Simulation summary

## FeCo5Ga6 in Immm, (112) surface
DFT-r2SCAN results
surface energy per unit area: 1.74 J/m2

## Sn₂ZrO₆(110) surface in Pbcn, #60
DFT-r2SCAN results
surface energy per unit area: 1.60 J/m2

## CoDySi₂(131) surface in Cmcm, #63, spin-unpolarized
DFT-r2SCAN results
surface energy per unit area: 1.54 J/m2

## PbGaZnSb₃(103) surface in Imm2, #44
r2SCAN+rVV10 results
surface energy per unit area: 0.54 J/m2

## AlGaAg₂Te₄(121) surface in I-4, #82
r2SCAN+rVV10 results
surface energy per unit area: 0.52 J/m2

## Th₄Ge₃Sb(201) surface in Cmmm, #65
DFT-r2SCAN results
surface energy per unit area: 0.85 J/m2

## Cr₃C₂(130) surface in Cmcm, #63, spin-unpolarized
r2SCAN+rVV10 results
surface energy per unit area: 2.39 J/m2

## Ti₄GeSi₇(2-13) surface in P-1, #2
r2SCAN+rVV10 results
surface energy per unit area: 1.79 J/m2

## HoAu2Zn9 in I41/amd, (211) surface
DFT-r2SCAN results
surface energy per unit area: 1.22 J/m2

## B1 CrN(210) surface
r2SCAN+U results
surface energy per unit area: 2.67 J/m2

## MgHo₂Te₄(100) surface in Fd-3m, #227
r2SCAN+rVV10 results
surface energy per unit area: 0.54 J/m2

## La8YSc7O24 in P-1, (201) surface
DFT-r2SCAN results
surface energy per unit area: 1.20 J/m2